Calculated properties

DFT-LDA run on orthorhombic Ni4Ru3Al in Pmmm, No. 47 (remark: doubtful: it includes the strain energy of another functional's geometry) finished: enthalpy of formation = -0.07 eV atom⁻¹
vdW-DF-C09 run on monoclinic ordered Zr0.5Ti0.5Se2 in P2/m, No. 10 (remark: doubtful: it includes the strain energy of another functional's geometry) finished: enthalpy of formation = -1.30 eV atom⁻¹
DFT-LDA run on Hf2S3Te in P3m1 finished: enthalpy of formation = -1.47 eV atom⁻¹
r2SCAN meta-GGA run on BaCuCrF6 in C2 finished: enthalpy of formation = -3.00 eV atom⁻¹
DFT (PBEsol) run on tetragonal LaCu2O4 in I41/a, No. 88 finished: enthalpy of formation = -1.68 eV atom⁻¹
PET-OMat-S (machine-learned potential) run on orthorhombic TaMoIr2Co4 in Cmmm, No. 65 finished: enthalpy of formation = -0.25 eV atom⁻¹
HSE06 hybrid DFT run on monoclinic Ca3Bi3As2PS3 in Cm, No. 8 finished: enthalpy of formation = -0.98 eV atom⁻¹
DFT (PBEsol) run on Ba2WTiO6 in Fm-3m finished: enthalpy of formation = -2.89 eV atom⁻¹
DFT-LDA run on tetragonal ordered PbS0.4Se0.2Te0.4 in I4mm, No. 107 finished: enthalpy of formation = -0.52 eV atom⁻¹
HSE06 hybrid DFT run on YNi4GaAl2 in R-3m finished: enthalpy of formation = -0.56 eV atom⁻¹
PET-OMat-S (machine-learned potential) run on tetragonal CsZn4Bi3 in P4/mmm, No. 123 finished: enthalpy of formation = -0.03 eV atom⁻¹
MS0 run on tetragonal Sc2Rh4Cu2B in I4/mmm, No. 139 (remark: doubtful: it includes the strain energy of another functional's geometry) finished: enthalpy of formation = -0.70 eV atom⁻¹
r2SCAN meta-GGA run on orthorhombic Cd8S3O2SeTe2 in Pmm2, No. 25 finished: enthalpy of formation = -0.72 eV atom⁻¹
DFT (PBEsol) run on tetragonal Y3O4Br in P4/mmm, No. 123 finished: enthalpy of formation = -3.34 eV atom⁻¹
AM05 run on tetragonal BaPt3B in P4mm, No. 99 finished: enthalpy of formation = -0.44 eV atom⁻¹
SevenNet-l3i5 (machine-learned potential) run on monoclinic ordered TiSe0.25S0.75Te in Cm, No. 8 (remark: doubtful: it includes the strain energy of another functional's geometry) finished: enthalpy of formation = -0.98 eV atom⁻¹
SCAN+rVV10 run on tetragonal Ca2TaO4 in I4/mmm, No. 139 finished: enthalpy of formation = -3.10 eV atom⁻¹
PBEsol+D3 run on trigonal ordered Ga0.5Al0.5P0.25As0.75 in P3m1, No. 156 (remark: doubtful: it includes the strain energy of another functional's geometry) finished: enthalpy of formation = -0.40 eV atom⁻¹
BLYP run on monoclinic CrRh2Te4 in C2/m, No. 12 (remark: doubtful: it includes the strain energy of another functional's geometry) finished: enthalpy of formation = -0.07 eV atom⁻¹
MACE-MPA-0 (machine-learned potential) run on orthorhombic TiNiAl4 in F222, No. 22 finished: enthalpy of formation = -0.28 eV atom⁻¹
r2SCAN meta-GGA run on trigonal Sn6GePb5 in P3m1, No. 156 finished: enthalpy of formation = 0.15 eV atom⁻¹
PET-OMat-S (machine-learned potential) run on orthorhombic MnCu2 in Immm, No. 71 (remark: doubtful: it relaxed to a cell whose proportions differ from the given one's by over 8%) finished: enthalpy of formation = 0.08 eV atom⁻¹
r2SCAN meta-GGA run on monoclinic RuTa3 in P21/m, No. 11 finished: enthalpy of formation = -0.22 eV atom⁻¹
r2SCAN meta-GGA run on Cu2HPSe4 in P1 finished: enthalpy of formation = -0.14 eV atom⁻¹